{"compound": "Zr4CN3", "space_group": "C2/m", "system": "(010) surface, 4.9 Å film", "method": "DFT-PBE", "electron work function [eV]": 2.74}
{"compound": "BiCu", "space_group": "P63/mmc", "system": "(11-20) surface, 8.8 Å film", "method": "WC", "electron work function [eV]": 4.17}
{"compound": "hafnium pentatelluride", "space_group": "Cmcm, no. 63", "system": "two-dimensional (2D) nanosheet, 1L nanosheet", "method": "DFT (LDA)", "electron work function [eV]": 4.61}
{"compound": "(110) Ru2PtCoAl2 surface", "space_group": "P4mm, no. 99", "system": "d_slab = 8.2 Å", "method": "DFT-r2SCAN", "remark": "doubtful", "electron work function [eV]": 4.83}
{"compound": "(110) zinc-blende indium bismuthide surface", "system": "d_slab = 11.9 Å", "method": "DFT-PBEsol", "electron work function [eV]": 4.12}
{"compound": "IrPtSi2", "space_group": "Pmn21", "system": "(100) surface, 5.3 Å film", "method": "DFT-PBEsol", "electron work function [eV]": 4.92}
{"compound": "TaMoS4", "space_group": "C2/m", "system": "sheet, 1 layer", "method": "DFT (LDA)", "electron work function [eV]": 6.26}
{"compound": "(11-20) HfWC surface", "space_group": "P3m1, no. 156", "system": "d_slab = 4.6 Å", "method": "DFT-PBEsol", "electron work function [eV]": 3.58}
{"compound": "(10-10) anti-NiAs-type niobium nitride surface", "system": "d_slab = 7.7 Å", "method": "DFT-PBE", "electron work function [eV]": 3.58, "experiment": "NbN (phase not stated): work function 3.92 eV"}
{"compound": "Ti2CN", "space_group": "R-3m", "system": "(11-20) surface, 7.5 Å film", "method": "DFT (LDA)", "electron work function [eV]": 3.73}
{"compound": "(001) Ti2NbN3 surface", "space_group": "Immm, no. 71", "system": "d_slab = 18.3 Å", "method": "DFT-PBE", "electron work function [eV]": 3.41}
{"compound": "(001) C54 titanium disilicide surface", "system": "d_slab = 12.7 Å", "method": "vdW-DF-cx", "electron work function [eV]": 3.79, "experiment": "TiSi2 (Fddd): work function 3.95 eV"}
{"compound": "vanadium dioxide", "system": "(100)-oriented film, film thickness ~11 Å", "method": "DFT-PBEsol", "electron work function [eV]": 5.72}
{"compound": "(010) CuAl3 surface", "space_group": "C2/m, no. 12", "system": "d_slab = 4.2 Å", "method": "DFT-PBE", "electron work function [eV]": 4.37}
{"compound": "(100) Mo2CoS4 surface", "space_group": "C2/m, no. 12", "system": "d_slab = 5.6 Å", "method": "RPBE", "electron work function [eV]": 3.25}
{"compound": "(0001) α-rhodium(III) oxide surface", "system": "d_slab = 4.6 Å", "method": "DFT-PBEsol", "electron work function [eV]": 4.86}
{"compound": "(110) YHg surface", "space_group": "Pm-3m, no. 221", "system": "d_slab = 7.8 Å", "method": "DFT-PBEsol", "electron work function [eV]": 3.75}
{"compound": "(0001) iron(III) sulfide surface", "space_group": "R-3c, no. 167", "system": "d_slab = 6.9 Å", "method": "DFT-PBEsol", "remark": "doubtful", "electron work function [eV]": 4.85}
{"compound": "FeCo3", "system": "(001)-oriented film, roughly 8 Å in thickness, corresponding to a {111} face of the cubic parent", "method": "rSCAN", "electron work function [eV]": 5.31}
{"compound": "(10-10) CoAg surface", "space_group": "P6_3/mmc, no. 194", "system": "d_slab = 4.6 Å", "method": "DFT-PBEsol", "electron work function [eV]": 4.77}
{"compound": "(11-20) WC-type tantalum carbide surface", "space_group": "P-6m2, no. 187", "system": "d_slab = 6.0 Å", "method": "DFT (LDA)", "electron work function [eV]": 4.20, "experiment": "TaC (Fm-3m): work function 3.7 eV (in vacuum, approximate)"}
{"compound": "(100) epsilon-Au3In surface", "system": "d_slab = 4.7 Å", "method": "DFT-PBE", "electron work function [eV]": 4.75}
{"compound": "(11-20) NaSn2As2 surface", "space_group": "R-3m, no. 166", "system": "d_slab = 8.1 Å", "method": "DFT-r2SCAN", "electron work function [eV]": 4.61}
{"compound": "(010) Rh2Sn surface", "space_group": "Pnma, no. 62", "system": "d_slab = 6.3 Å", "method": "DFT-PBEsol", "electron work function [eV]": 4.68}
{"compound": "(10-10) ordered Sn0.5Ge0.5 surface", "space_group": "P6_3/mmc, no. 194", "system": "d_slab = 10.1 Å", "method": "r2SCAN+SOC", "electron work function [eV]": 4.15}
{"compound": "CsCl-type LaHg", "space_group": "Pm-3m", "system": "(110) surface, 11.1 Å film", "method": "DFT (LDA)", "electron work function [eV]": 3.27}
{"compound": "Au3AgIn", "space_group": "P3m1", "system": "(11-20) surface, 9.2 Å film", "method": "DFT-PBE", "electron work function [eV]": 4.61}
{"compound": "ThGe2", "system": "(001) film, about 10 Å thick, with Hf for the outermost Th", "method": "DFT (LDA)", "electron work function [eV]": 4.45}
{"compound": "(010) Ta2VC3 surface", "space_group": "C2/c, no. 15", "system": "d_slab = 4.6 Å", "method": "DFT-PBEsol", "electron work function [eV]": 4.30}
{"compound": "(100) Mo4Re surface", "space_group": "C2/m, no. 12", "system": "d_slab = 6.4 Å", "method": "optB88-vdW", "electron work function [eV]": 3.98}
{"compound": "(101) cupric oxide surface", "space_group": "P4_2/mmc, no. 131", "system": "d_slab = 7.6 Å", "method": "DFT-PBEsol", "electron work function [eV]": 5.40, "experiment": "CuO (C2/c): work function 5.34 eV (photoemission)"}
{"compound": "Sb3GaSe4Te2", "system": "neutral Sb vacancy (site 2 of 3) in a sheet, periodic cell with 20 atoms", "method": "DFT-PBEsol", "remark": "doubtful", "electron work function [eV]": 5.26}